When the 96 O atoms in low-density a-InGaZnO4 model with ρ = 5.53 g·cm⁻³ (no defects, quench #5) is calculated with DFT (r2SCAN) (remark: not checked against measurements; a learned potential made the glass), the initial-state ⟨ΔEB⟩ for O 1s (4 sites coordinated by 1 In, 1 Ga and 2 Zn, relative to ⟨EB⟩ of all O sites) is 0.19 eV and the initial-state O 1s BE shift vs. the overall O mean, averaged over the 3 atoms with 1 In and 3 Zn nearest neighbors is 0.11 eV.